cubic Sc2O3 (Ia-3), Mo on Sc's site, on the 8a site with 6 O neighbours at a mean 2.12 Å | DD-RSH-CAM | distance from the Mo atom to its nearest neighbour, O (charge -3) 2.25 Å | displacement of the Mo atom from the lattice site (charge -3) 0.37 Å